NaIn7Sb7 (P-3m1) by r²SCAN+rVV10 => calculated energy gap 0.0 eV
triclinic ScTi5N4 (P-1), (2-21) surface plane by DFT (PBEsol) => surface energy per unit area 1.9 J/m²
Hf3SiO8 (I-42m) by r2SCAN meta-GGA => theoretical density 9.07 g/cm3, E_hull (compound itself excluded from the hull) 58 meV atom⁻¹, atomization energy per atom 7.44 eV/atom
Na3AlO2 (P-3m1) by r2SCAN meta-GGA => ΔE_f -1.7 eV/atom
tetragonal WSi (P4/nmm), (103) surface plane by r2SCAN meta-GGA => workfunction 4.5 eV
Ba2Nb2O5N (P4/mmm) by DFT (PBEsol) => ΔE_f -2.7 eV/atom
monoclinic Cu2Ti3O8 (C2/m), (31-1) surface plane by r²SCAN+U+rVV10 => surface energy per unit area 0.9 J/m²
orthorhombic ordered CoTeBr0.5Cl0.5 (Pmm2) by r²SCAN+rVV10 => net magnetization 0.0 μB/atom
monoclinic Pb2Ta2O7 (lead pyrotantalate) (C2/c), (100) surface plane by r²SCAN+rVV10 => VBM depth below vacuum 5.1 eV
rhombohedral TlPa3O8 (R-3m) by HSE06 hybrid DFT => calculated minimum vertical gap between the valence and conduction bands 3.51 eV
MgAl6GeP8 (Pm) by r2SCAN meta-GGA => theoretical density 2.51 g/cm3, E_hull (compound itself excluded from the hull) 17 meV atom⁻¹, atomization energy per atom 4.03 eV/atom
rhombohedral LaHf2NbC2N2 (R-3m) by r²SCAN, harmonic => lowest Γ-point optical phonon frequency (r2SCAN, negative if imaginary) 86 cm⁻¹, r2SCAN frequency of the highest-lying Γ phonon before the LO-TO correction 673 cm⁻¹, ω_min at cell-doubling q-points (r2SCAN, negative if imaginary) 51 cm⁻¹, max. imag. phonon freq. (r2SCAN, listed as negative, 0 if none) 0 cm⁻¹, highest phonon frequency calculated with r2SCAN 673 cm⁻¹, ⟨ω_ph⟩ (r2SCAN) 333 cm⁻¹